First-principles data

AgAu3Ga (P21/m)
functional: r2SCAN
ħω_p: 6.93 eV
root-mean-square Fermi velocity: 10.3 ×10⁵ m/s
ρ·λ: 11.1 ×10⁻¹⁶ Ω m²
smallest principal plasma frequency: 6.50 eV
max. plasma freq.: 7.47 eV
electrical resistivity times electron mean free path (ρ·λ) for transport along the best axis: 9.28 ×10⁻¹⁶ Ω m²